DFT results

transition-state theory on r2SCAN+rVV10 run on Cu2O(100) with 5.6 bridging OH per nm² (a model of copper's native oxide), reaction O-H* + AlMe3 → O-AlMe2* + CH4 (AlMe3 = trimethylaluminium), 1.43 nm² cell, gas at 10 Pa (remark: not checked against measurements) finished: Arrhenius-form activation energy for release of the gaseous product from the surface at 250 °C = 0.19 eV, log10 of the product desorption prefactor in s⁻¹ (250 °C) = 12.9, base-10 logarithm of the product desorption rate constant in s⁻¹ at 250 °C = 11.1
r2SCAN ΔSCF run on β-Ga2O3 (C2/m), S_O defect, charge 0, on the O site with 3 Ga at 1.84 to 1.94 Å, atom: Ga with 3 O at 1.82 to 1.85 Å and 1 S at 2.18 Å, 2.2 Å from the defect (remark: such values missed their lab check, which had only other elements) finished: Ga 2p core-level shift relative to the same site in the perfect crystal = 0.05 eV, Ga 2p core-level shift with respect to the site-averaged pristine bulk value = 0.10 eV, initial-state term of ΔEB(Ga 2p) (defective minus perfect crystal, same site) = 0.33 eV, final-state contribution to the Ga 2p core-level shift relative to the same site in the perfect crystal = -0.28 eV
rev-vdW-DF2 run on WBr2(a) → WBr(a) + Br(a) on the Si-terminated (112) face of the tetragonal polymorph of WSi2 finished: length of the breaking W-Br bond in the transition state = 2.78 Å, modulus of the imaginary harmonic frequency of the transition structure on a rigid slab = 27 cm⁻¹, net atomic Bader charges summed over the adsorbate in the transition state = -0.37 e, ZPE correction to Ea,fwd = -0.01 eV
r2SCAN-D4//PBE0-D3(BJ) run on gas-phase reaction [Y(NCO)3]2 → 2 Y(NCO)3 (remark: not checked against measurements; the dimer is a loose pair) finished: enthalpy of dissociation at 298 K = 224.1 kJ/mol
DFT (r2SCAN) run on zircon-type HfSiO4, Al_i defect (remark: the guest may have taken a host atom's site) finished: shortest Al–O bond length, q = -1 = 1.67 Å, shortest Al–O bond length, q = -3 = 1.71 Å
r2SCAN+rVV10 run on SiF2 adsorbate on a bare m-HfO2(-111) slab, coverage 0.76 per nm², intact (remark: a bond of the surface opens) finished: sum of the net atomic Bader charges over the adsorbate = 1.60 e, adsorption-induced vacuum level shift = -0.02 eV
DFT-PBEsol run on Ni, Si_Ni defect finished: on-site magnetic moment of the solute = 0.0 Bohr magnetons, change in total magnetic moment due to the defect = -2.9 Bohr magnetons
ωB97X-D3(BJ) run on gas-phase addition of HCHO to MoO2Cl2 to form Mo(HCOO)(OH)Cl2 finished: transition-state entropy at 298 K and 1 bar (relative to the separated reactants, triplet path, step 1 of 2) = -145.6 J/(mol K), zero-point contribution to the transition-state enthalpy (relative to the separated reactants, triplet path, step 1 of 2) = 4.6 kJ/mol
ωB97M-V//ωB97X-D3(BJ) run on formation of the Ir(O2CH)2⁻ product ion from gas-phase Ir(O2CH)3⁻ by O2CH loss (remark: not checked against measurements; a ground state's spin is unsure) finished: reaction energy for dissociation at 0 K = 3.84 eV
LC-ωPBE-D3(BJ)/SMD//B3LYP-D4 with no outer waters run on aqueous conversion of [Ni(NH2O)(H2O)5]⁺ (octahedral, triplet, ligand bound by 1 amine N) to [Ni(NH2O)(H2O)4]⁺ (octahedral, triplet, ligand bound by 1 O on N and 1 amine N), balanced by liquid water; ligand, in any protonation state: hydroxylamine (remark: not checked against measurements) finished: ΔG°(25 °C) = -2.9 kJ/mol
DFT (r2SCAN) run on non-crystalline In–Ga–Zn oxide with [In]:[Ga]:[Zn] = 4:2:3, Zn atom (bonded to 4 O; 3.85 Å from the defect) at an O vacancy (charge +2; the missing O was bonded to 1 In, 1 Ga and 1 Zn; nearest metals Zn at 2.1 Å, Ga at 2.4 Å, In at 2.5 Å, In at 3.0 Å and Zn at 3.0 Å) (remark: such values missed their lab check; a learned potential made the glass) finished: nuclear quadrupole coupling constant C_Q of ⁶⁷Zn = 20.7 MHz, ηQ = 0.74
r2SCAN + T-matrix and Boltzmann transport run on wurtzite BeO (P63mc), Mg on Be's site, charge -2, no free-carrier scattering, 1e20 defects/cm³ (remark: this method missed its lab check on dopants that give free carriers; the defect's scattering is probably a little low) finished: mean phonon-defect scattering rate τ⁻¹ at a frequency of 3 THz = 160 ns⁻¹, mean phonon-defect scattering rate τ⁻¹ at a frequency of 4 THz = 380 ns⁻¹, mean phonon-defect scattering rate τ⁻¹ at a frequency of 6 THz = 160 ns⁻¹, mean phonon-defect scattering rate τ⁻¹ at a frequency of 8 THz = 290 ns⁻¹, mean phonon-defect scattering rate τ⁻¹ at a frequency of 12 THz = 230 ns⁻¹, mean phonon-defect scattering rate τ⁻¹ at a frequency of 16 THz = 250 ns⁻¹
harmonic transition-state theory on rev-vdW-DF2 run on (CH3)3CNH2* + O* → (CH3)3CNH* + OH* on Mo(110) (remark: this method missed its lab check on barriers) finished: log10 of the reverse rate coefficient in s⁻¹ per surface site at 300 °C, for unit coverages of the reacting species = 7.5
r2SCAN-D4/SMD//B3LYP-D4 run on the aqueous reaction HCl + V(O)(OH)2(OV(O)(OH)2) → V(O)Cl(OH)2 + V(O)(OH)3, undissociated molecules at 1 mol/L in pure water, no explicit solvent (remark: checked against only a few measurements) finished: reaction Gibbs energy ΔrG at 25 °C = -17.3 kJ/mol
r2SCAN with a full core hole run on amorphous In-Ga oxide (In:Ga = 3:1), O atom (of a hydroxyl; neighbours In at 2.21 Å (which has 6 O), In at 2.25 Å (6 O), In at 2.41 Å (7 O); H at 0.973 Å; 0.97 Å from the defect) at interstitial H (charge +1; as a hydroxyl; nearest metals In at 2.7 Å, In at 2.8 Å, In at 2.8 Å, Ga at 3.0 Å and In at 3.2 Å), 1 eV broadening, energy scale calibrated to ZnO's measured peak (remark: such values missed their lab check; a learned potential made the glass; includes a lasting rearrangement of the glass) finished: oxygen K-edge XAS onset (0.25 Mb cross-section threshold) = 533.53 eV, center of mass of the O K-edge XAS spectrum between 528 and 548 eV = 539.02 eV, O K-edge XANES peak energy (peak 1 of 2) = 535.7 eV, O K-edge NEXAFS peak energy (2nd peak out of 2) = 540.0 eV
hybrid DFT (HSE06) run on Ge on Sn's site in free-standing monolayer SnSe (puckered) (remark: an unsure charge correction; such values missed their lab check) finished: (2+/0) thermodynamic transition level above the valence band edge = -0.22 eV, (2+/0) thermodynamic transition level below the conduction band edge = 1.82 eV, CTL (+2/0) w.r.t. vacuum = -4.99 eV
hybrid DFT (HSE06) run on cubic BAs (F-43m), Fe_i defect, neutral, 2 unpaired electrons (remark: from a small supercell, whose images affect the defect strongly) finished: radial distance R of the 4 nearest B atoms from Fe = 2.10 Å, force constant k of the Fe–B stretch (4 nearest B atoms) = 3.7 eV/Å², radial distance R of the 6 nearest As atoms from Fe = 2.47 Å, force constant k of the Fe–As stretch (6 nearest As atoms) = 4.9 eV/Å²
r2SCAN+rVV10 run on NdGaO3 (ilmenite type), stress-free (remark: not checked against measurements; the ilmenite-type cell's phonons weren't tested) finished: energy above the perovskite phase = 1104.3 meV per formula unit
HSE06 on r2SCAN geometries run on non-crystalline In–Ga–Zn oxide with [In]:[Ga]:[Zn] = 5:1:3, O atom (bonded to 4 In; 3.73 Å from the defect) at an O vacancy holding two H (charge +2; as one H on metal and a hydroxyl; the missing O was bonded to 3 In and 1 Zn; nearest metals In at 2.0 Å, In at 2.5 Å, In at 2.6 Å, Zn at 2.6 Å and In at 3.6 Å) (remark: such values missed their lab check; a learned potential made the glass) finished: NQCC C_Q for ¹⁷O = 2.52 MHz
r2SCAN-D4/SMD//B3LYP-D4 with 12 explicit outer waters run on reaction [Ti(OH)4(H2O)2] + C2H6O2 ⇌ [Ti(C2H5O2)(OH)3] + 3 H2O in aqueous solution, ligand, in any protonation state: ethylene glycol (remark: not checked against measurements, and ωB97M-V/SMD's mean absolute error on binding constants is 1.8 log units) finished: decadic logarithm of Keq at 25 °C = 3.5
hybrid DFT (HSE06) run on freestanding 2H-phase WS2 monolayer with one S atom replaced by N under 2% in-plane biaxial tension (remark: such values missed their lab check) finished: (+/0) thermodynamic transition level above the valence band edge = -0.08 eV, donor ionization energy (+/0) = 1.96 eV, CTL (+1/0) w.r.t. vacuum = -6.11 eV, acceptor ionization energy (0/-) = 0.94 eV, (0/-) thermodynamic transition level below the conduction band edge = 0.93 eV, CTL (0/-1) w.r.t. vacuum = -5.08 eV
DFT (r2SCAN) run on amorphous InGaZnO4 (cooled at 270 K/ps), Zn atom (bonded to 4 O; 3.11 Å from the defect) at an O vacancy holding two H (charge +2; as one H on metal and a hydroxyl; the missing O was bonded to 2 In and 2 Zn; nearest metals Zn at 1.7 Å, Zn at 1.9 Å, In at 2.9 Å, In at 3.4 Å and Ga at 3.5 Å) (remark: not checked against measurements; a learned potential made the glass; includes a lasting rearrangement of the glass; without the cell's charged background, about 0.2 eV higher per unit of positive charge; with the core hole its sign may differ) finished: initial-state chemical shift of the Zn 1s binding energy from its mean in the defect-free film = -0.01 eV, initial-state ΔBE(Zn 1s) vs. the same atom without the defect = -0.07 eV
DD-RSH-CAM run on rutile SnO2 (P42/mnm), interstitial Ru (remark: a lower state may be missing; less sure for a partly filled d or f shell; an unsure finite-size correction; the carriers may be the host's own; a charge may not be stable; the host's gap may be too wide; this method missed its lab check) finished: (6+/4+) thermodynamic transition level above the valence band edge = 0.52 eV, (6+/4+) thermodynamic transition level below the conduction band edge = 3.62 eV
DFT-PBEsol run on Pt (Fm-3m), freestanding nanowire (growth direction [110], diameter 0.46 nm), 3 atoms per repeat finished: bond deficit of the ideal cut normalised to the bulk bond count (r_cut = 3.32 Å) = 56 %, fraction of undercoordinated atoms in the ideal bulk-cut structure = 100 %
PBEsol on r2SCAN+rVV10 geometries run on Mg in place of Hf at the 180° domain wall on (010) in polar orthorhombic (Pca21) Hf0.5Zr0.5O2, with the tetragonal pattern reversed and the polar layers in register, which is locally Pbca, cations ordered in planes that alternate along c, charge -2, defect at (0, 0, 0) of the non-polar parent's cell, one defect per 53 Å² of wall, wall moving with oxygen crossing the cation plane (remark: not checked against measurements; uncorrected for its images' field, which can attract the wall) finished: barrier to the wall stepping through the defect in the more favorable direction = 0.847 eV, Eb (wall step through the defect, harder direction) = 0.898 eV, overall DW propagation barrier across the defect site (easier direction) = 0.866 eV, largest overall uphill energy for the domain wall to get past the defect, harder of the two directions = 0.898 eV
r2SCAN+rVV10 run on wurtzite-structure GaN with 33.3% of its cation sites occupied by La, (0001) film at +3% biaxial strain, one quasi-random Ga32La16N48 cell finished: mean Born effective charge of Ga, ⊥ c = 2.76 e, mean Z*∥(Ga), parallel to c = 2.77 e, mean Born effective charge of La, ⊥ c = 3.84 e, mean Z*∥(La), parallel to c = 4.04 e, mean Born effective charge of N, ⊥ c = -3.12 e, mean Z*∥(N), parallel to c = -3.20 e
r2SCAN+rVV10 run on α-SiO2(0001) (quartz, bare siloxane termination + 3.5 adsorbed HCl per nm²), 1.44 nm² cell (remark: a rebuilt layer, which a real surface needn't reach) finished: mean Bader charge before modification of surface O bonded to 1 H of the added atoms = -1.67 e, avg. Bader partial charge, surface O carrying 1 added H, after modification = -1.46 e, starting mean length of the surviving O–Si back bonds at surface O to which 1 added H will be bonded = 1.609 Å, mean O–Si back-bond length after modification, intact back bonds of surface O bonded to 1 added H = 1.609 Å
HSE06 ΔSCF run on structural model 4 of SiO2 on (001)-oriented Si, Si atom (bonded to 5 O at 1.66 to 1.81 Å; 1.8 Å from the defect's centre; 3.9 Å into the amorphous SiO2 from the interface) at an O dangling bond (backed by one Si) (charge -1; 3.1 Å into the amorphous SiO2 from the interface) in a stack (remark: atoms' shifts narrowly missed their lab check; one small model of the interface; the frozen core made Si's shifts 12% too large in test molecules) finished: Si 2p core-level shift (CLS) referenced to the same atom in the defect-free cell = -1.07 eV
optB88-vdW//rev-vdW-DF2 run on reaction Ru(C6H6)(tmm)* + O* → Ru(cyclo[CCHCHCHCHCH])(tmm)* + OH* on Ru(0001), tmm: trimethylenemethane (remark: the same calculation in rev-vdW-DF2 missed its lab check) finished: activation energy Ea (reference: reactants adsorbed separately) = 1.59 eV
PBE0-D3(BJ)//ωB97X-D3(BJ) run on gas-phase dissociative ionization e⁻ + SnCl3(StBu) → SnCl3 + StBu⁺ (rearranged) + 2 e⁻ (remark: not checked against measurements) finished: 0 K thermochemical limit for the reaction = 9.08 eV
DFT-PBEsol run on Al3Li (Pm-3m) (remark: not checked against measurements) finished: Schottky formation energy per f.u. (isolated vacancies) = 3.58 eV, antisite pair formation energy (non-interacting defects) = 0.50 eV, EFP(Al) for a non-interacting vacancy and interstitial = 3.53 eV, EFP(Li) for a non-interacting vacancy and interstitial = 2.62 eV
ωB97M-V//ωB97X-D3(BJ) run on gas-phase dissociative electron attachment e⁻ + SiMe(SH) → Si(SH) + CH3⁻ (remark: not checked against measurements) finished: 0 K thermochemical limit for the reaction = 3.09 eV